{"compound": "WMo3Fe8", "space_group": "P3m1", "system": "neutral Mo vacancy (next to 12 Fe, 3 Mo and 1 W), 36-atom cell, from the pure elements", "method": "r2SCAN+rVV10", "remark": "doubtful: it includes the strain energy of another functional's geometry", "defect formation enthalpy ΔHf [eV]": 3.63}
{"compound": "W3MoSe6Te2", "space_group": "Imm2", "system": "neutral Mo-on-Te antisite, 24-atom cell, from the pure elements", "method": "rVV10", "remark": "doubtful", "defect formation enthalpy ΔHf [eV]": 3.86}